Calculated properties

| Compound | Symmetry | System | Functional | Remark | Result |
|---|---|---|---|---|---|
| Ti<sub>2</sub>Pt | I4/mmm, no. 139 | - | PBEsol | - | heat of formation -0.72 eV/atom |
| La2ZnCd | Pmm2 | - | PBEsol | - | bulk modulus B 36 GPa |
| Cu<sub>2</sub>GaAlS<sub>4</sub> | I-42m, no. 121 | - | LDA | doubtful: it includes the strain energy of another functional's geometry | heat of formation -0.80 eV/atom |
| Ta<sub>2</sub>Mn<sub>2</sub>IrRh<sub>3</sub> | Fmmm, no. 69 | - | r2SCAN | doubtful: it relaxed to a cell whose proportions differ from the given one's by over 8% | net magnetic moment μ 0.97 μB/atom |
| InAl<sub>5</sub>N<sub>4</sub>As<sub>2</sub> | R3, no. 146 | - | PET-OMAD-S (machine-learned potential) | - | lowest zone-center optical phonon frequency (negative if imaginary) 97.13 1/cm |
| CsAlSe<sub>2</sub> | Ama2, no. 40 | fixed CsAlTe<sub>2</sub> cell | HSE06 | - | calculated minimum direct energy gap 3.120 eV |
| CoPdNi4 | Cmmm | +1.5% biaxial strain in the (001) plane | HISS | doubtful: the cell isn't fully relaxed | net magnetic moment μ 1.01 μB/atom |
| Sr4SnTe5 | R-3m | - | PBEsol | - | calculated electronic band gap 1.38 eV |
| SbN<sub>9</sub> | R-3, no. 148 | under 4 GPa | rVV10 | - | lowest zone-center optical phonon frequency (negative if imaginary) 74.78 1/cm |
| MgInNO | Pmc2<sub>1</sub>, no. 26 | - | r2SCAN | without LO-TO splitting | highest phonon wavenumber at q = 0 (without LO–TO splitting) 598 1/cm |
| K3MgCoBiO6 | C2 | - | HSE06 | - | mean atomic volume 13.6 Å³ per atom |
| Li<sub>2</sub>Ge<sub>4</sub>Sb<sub>5</sub>As | Cm, no. 8 | - | r²SCAN+SOC | - | heat of formation -0.07 eV/atom |
| Sn<sub>2</sub>STe<sub>3</sub> | P-3m1, no. 164 | fixed Mo<sub>2</sub>STe<sub>3</sub> cell | optPBE-vdW | - | DOS near E<sub>F</sub> (about ±0.4 eV) 0.632 states/eV per atom |
| Ba<sub>2</sub>ZnNAs | P2<sub>1</sub>/m, no. 11 | - | PBEsol+D3(BJ) | doubtful: it includes the strain energy of another functional's geometry | heat of formation -0.84 eV/atom |
| Zr<sub>3</sub>SiSe | Cmcm, no. 63 | (001) plane strained biaxially by +1.6% | MACE-MPA-0 (machine-learned potential) | - | lowest zone-center optical phonon frequency (negative if imaginary) 62.32 1/cm |
| ScReNi4 | F-43m | - | LDA (VWN) | - | net magnetic moment μ 0.33 μB/atom |
| CoTe<sub>5</sub> | P2/m, no. 10 | under 1 GPa | HSE06 | doubtful; without LO-TO splitting | highest phonon wavenumber at q = 0 (without LO–TO splitting) 240 1/cm |
| CaPdTe | P-6m2, no. 187 | - | vdW-DF3-opt1 | - | mean atomic volume 24.1 Å³ per atom |
| monoclinic Cu<sub>2</sub>SiS<sub>3</sub> | Cc, no. 9 | (001) plane strained biaxially by -1.5% | CHGNet 0.3.0 (machine-learned potential) | - | mean atomic volume 17.6 Å³ per atom |
| SrAg<sub>2</sub>SnSi | I4mm, no. 107 | fixed SrMg<sub>2</sub>SnSi cell | PBEsol | - | intrinsic resistivity at 300 K 18.8 μΩ·cm |
| SrFe<sub>2</sub>SiP | I4mm, no. 107 | - | PBEsol | - | mean atomic volume 15.8 Å³ per atom |
| Hf<sub>2</sub>NbSe<sub>2</sub>Te<sub>4</sub> | P3m1, no. 156 | uniaxially strained by +0.5% along [11-20] | r²SCAN+D3(BJ) | - | ⟨ε<sub>⊥</sub>⟩ -0.110 % |
| Cd<sub>5</sub>Se<sub>4</sub>Te | I4/m, no. 87 | - | WC | - | DOS near E<sub>F</sub> (about ±0.4 eV) 0.366 states/eV per atom |
| Ga<sub>4</sub>AlN<sub>5</sub> | R3m, no. 160 | - | r2SCAN | - | heat of formation -0.84 eV/atom |
| Rh<sub>2</sub>ZnIn | P4/mmm, no. 123 | (110) plane strained biaxially by +1% | HISS | - | mean atomic volume 14.8 Å³ per atom |
| SrSnSe<sub>2</sub> | Cm, no. 8 | - | WC | - | calculated minimum direct energy gap 0.511 eV |
| BaMgAu2 | R-3m | - | PBEsol | - | Θ<sub>D</sub> (elastic) 177.8 K |
| TiTa<sub>2</sub>NbC<sub>2</sub> | Pm, no. 6 | - | HSE06 | - | mean atomic volume 13.6 Å³ per atom |
| HgTl<sub>2</sub>Cl<sub>2</sub> | I4/mmm, no. 139 | - | PBEsol | - | direction-averaged hole mass m<sub>h</sub> (harmonic mean) 1.926 m₀; second-order elastic constant C<sub>11</sub> 9.45 GPa; second-order elastic constant C<sub>12</sub> 14.00 GPa; second-order elastic constant C<sub>13</sub> 8.94 GPa; second-order elastic constant C<sub>33</sub> 16.46 GPa |
| Cu2CdTiS2Se2 | Fmm2 | - | HSE06 | - | mean atomic volume 22.0 Å³ per atom |
| CoB | Pnma, no. 62 | (001) plane strained biaxially by +1.6% | r²SCAN+rVV10 | - | DOS near E<sub>F</sub> (about ±0.2 eV) 0.230 states/eV per atom; strain energy E<sub>s</sub> 6.238 meV atom⁻¹; average in-plane normal stress (+ tensile, − compressive) 8.066 GPa |
| Ti<sub>3</sub>SnO<sub>8</sub> | C222, no. 21 | - | r2SCAN | - | S-wave velocity of the polycrystalline material 3.527 km/s; Θ<sub>D</sub> (elastic) 515.6 K |